* Mg30CdCoO32 (space group P4/mmm): r2SCAN+U density 3.88 g/cm³, energy above competing phases 14 meV/atom
* SrGaN (space group P4/nmm): r2SCAN density 5.08 g/cm³, energy above competing phases 22 meV/atom, cohesive energy 3.86 eV/atom, states at Fermi level 0.17 per eV per atom
* Th2Al2C3 (space group Pnnm): PBEsol density 8.54 g/cm³, energy above competing phases -47 meV/atom, states at Fermi level 0.14 per eV per atom
* C5N4 (space group R3c): r2SCAN density 1.36 g/cm³, energy above competing phases 753 meV/atom, cohesive energy 5.61 eV/atom
* Cd2SiS4 (space group I-42m): r2SCAN+rVV10 density 3.73 g/cm³, energy above competing phases 7 meV/atom, cohesive energy 3.61 eV/atom
* Sb8Se3 (space group R-3m): r2SCAN+D4 density 6.21 g/cm³, energy above competing phases 22 meV/atom, states at Fermi level 0.06 per eV per atom
* SrNiIn4 (space group Cmcm): r2SCAN density 7.13 g/cm³, energy above competing phases 15 meV/atom, cohesive energy 3.06 eV/atom, states at Fermi level 0.37 per eV per atom
* SrZrN2 (space group R-3m): r2SCAN density 5.89 g/cm³, energy above competing phases 7 meV/atom
* CeCoAl4Si2 (space group P4/mmm): r2SCAN density 4.44 g/cm³, energy above competing phases -34 meV/atom, cohesive energy 4.53 eV/atom, states at Fermi level 0.31 per eV per atom
* NaInGeSe4 (space group I-4): r2SCAN+rVV10 density 4.54 g/cm³, energy above competing phases 13 meV/atom, cohesive energy 3.35 eV/atom
* LuSbO4 (space group P21/c): r2SCAN density 8.22 g/cm³, energy above competing phases -65 meV/atom, cohesive energy 5.64 eV/atom
* Y2ZnS (space group Cmcm): r2SCAN density 5.11 g/cm³, energy above competing phases -4 meV/atom, cohesive energy 4.51 eV/atom, states at Fermi level 0.58 per eV per atom
* Li6Fe2O7 (space group P2_12_12): r2SCAN+U density 2.82 g/cm³, energy above competing phases 110 meV/atom
* GaAl2Te3 (space group C2/m): r2SCAN+D4 density 4.45 g/cm³, energy above competing phases 0 meV/atom
* AcPtAl3 (space group I4mm): r2SCAN density 7.81 g/cm³, energy above competing phases -7 meV/atom, cohesive energy 4.86 eV/atom, states at Fermi level 0.48 per eV per atom
* FeNiAs4 (space group P2/m): r2SCAN density 7.29 g/cm³, energy above competing phases -8 meV/atom, cohesive energy 3.68 eV/atom, states at Fermi level 0.18 per eV per atom; vs measured: Fe0.5Ni0.5As2 (alloy, loellingite, Pnnm): density = 7.28 g/cm³
* Pd3AgBi (space group P2_1/m): PBEsol density 12.55 g/cm³, energy above competing phases 20 meV/atom, states at Fermi level 0.47 per eV per atom
* Pd5Au (space group Cmmm): r2SCAN+rVV10 density 13.30 g/cm³, energy above competing phases 5 meV/atom, cohesive energy 4.35 eV/atom, states at Fermi level 1.40 per eV per atom
* chalcopyrite ZnSnP2: r2SCAN density 4.52 g/cm³, energy above competing phases -26 meV/atom, cohesive energy 3.15 eV/atom; vs measured: density = 4.52 g/cm³ (chalcopyrite, 298 K, X-ray)
* beta-Si3N4 (space group P6_3/m): r2SCAN density 3.20 g/cm³, energy above competing phases -500 meV/atom, cohesive energy 6.02 eV/atom; vs measured: density = 3.1 g/cm³ (β, ceramic, hot-pressed); Si3N4 (α, P31c): cohesive energy = 3993.2 kJ/mol
* perovskite LaWN3: r2SCAN density 9.35 g/cm³, energy above competing phases -93 meV/atom, cohesive energy 6.47 eV/atom
* SrMg2N2 (space group P-3m1): r2SCAN density 3.81 g/cm³, energy above competing phases -29 meV/atom, cohesive energy 3.84 eV/atom
* ZrGeSi (space group P-6m2): r2SCAN density 5.98 g/cm³, energy above competing phases 507 meV/atom, cohesive energy 4.89 eV/atom, states at Fermi level 0.51 per eV per atom
* Sc2Pt (space group Pnma): r2SCAN density 7.75 g/cm³, energy above competing phases -56 meV/atom, cohesive energy 5.63 eV/atom, states at Fermi level 0.96 per eV per atom